Simulation summary

Crystal  Space group  System  Functional  Remark  Result  experiment
BaAsF  Cmcm  -  r²SCAN  -  lattice constant a 4.513 Å; lattice constant b 14.74 Å; lattice constant c 4.331 Å; density 5.329 g/cm³; mean distance to the nearest neighbour 2.598 Å; shortest distance between two atoms 2.490 Å  -
Al5Se8  -  (001) film, about 10 Å thick, with S for the outermost Se  r²SCAN  -  density of states within about 0.2 eV of the Fermi level 0.247 states/eV per atom  -
Mo5B2P  I4/mcm  -  WC  doubtful: it includes the strain energy of another functional's geometry  formation energy -0.48 eV per atom  -
GdSI  Pmmn  sheet, 2 layers  r2SCAN+D3(BJ)  -  hole mass (harmonic mean over directions) 0.433 m_e; largest spin moment on one atom 6.768 μB  -
Pd3Se  Cmcm  Br_Se defect, 1 in every 8 substituted  r2SCAN-L  -  density of states within about 0.4 eV of the Fermi level 0.573 states/eV per atom  -
Cd4HgZnTe6  R3  Bi_Te defect (next to 4 Cd), 1 in every 12 substituted  r²SCAN  doubtful: the moment doesn't fit the electron count, so bands are partly filled on this k-mesh  calculated widest gap near the Fermi level 0.402 eV; calculated gap between filled and empty levels 0.000 eV  -
Pb4SnTe5  Immm  (100) slab, 9.1 Å thin film  r²SCAN  -  calculated band gap 1.00 eV  Pb0.8Sn0.2Te (alloy, Fm-3m): band gap 0.21 eV (300 K, p-type, near-surface region, from extrapolation of capacitance curve, electrolyte capacitance-voltage)
V4CP2N  P-3m1  O substituting for N, 1 in 4  LDA  -  density of states within about 0.4 eV of the Fermi level 0.645 states/eV per atom  -